Computed values

When a randomly substituted solid solution of CuAl0.9Sc0.1O2 (space group P6_3/mmc) is calculated with r2SCAN, the average Al–O nearest-neighbor distance is 1.91 angstrom and the average Sc–O nearest-neighbor distance is 2.06 angstrom.
We ran r2SCAN+rVV10 on RbYTe2 (10-10) (space group P6_3/mmc) (top layer Rb (out of RbTe2), then 2 Te (out of RbTe2) and 2 Y) and found that its surface energy per unit area is 0.46 J m-2.